| Compound | Space group | System | Theory | Result | measured |
|---|---|---|---|---|---|
| Na2H4AlO4Cl | P4/nmm | - | MACE-MPA-0+D3(BJ) (machine-learned potential) | V/N 11.8 Å3/atom | - |
| ScNiGa5 | P4/mmm | - | SevenNet-0 (machine-learned potential) | elastic constant C44 5.34 GPa; Hill-averaged Poisson ratio 0.426; polycrystalline longitudinal sound velocity 3.667 km/s; shear sound speed (polycrystalline) 1.315 km/s; Debye temperature (elastic) 174.3 K | - |
| Co2Ga2S5 | P6_3/mmc | - | MS-B86bl | total magnetic moment per atom 0.22 μB per atom | - |
| NiPbBr6 | R-3 | - | GGA-PBEsol | elastic constant C44 14.74 GPa; Hill-averaged Poisson ratio 0.343; polycrystalline longitudinal sound velocity 2.779 km/s; shear sound speed (polycrystalline) 1.359 km/s; Debye temperature (elastic) 151.2 K | - |
| CaSc2FeSe6 | R-3 | - | GGA-PBEsol | calculated E_gap 0.00 eV | - |
| silicon dioxide (SiO2) | I4_1/amd | uniaxially strained by +1% along [100] | GGA-PBEsol | calculated E_gap 5.70 eV | unstrained SiO2 (phase not stated): band gap 9.0 eV (300 K) |
| ScY6GaN8 | P3m1 | using the ScIn6GaN8 cell parameters | SOGGA11-X | calculated lowest direct bandgap 5.109 eV; median optical transition energy 9.432 eV | - |
| Nb4CrMoB4 | P4/m | - | r²SCAN+rVV10 | DOS within ~0.2 eV of E_F 0.316 states/eV per atom | - |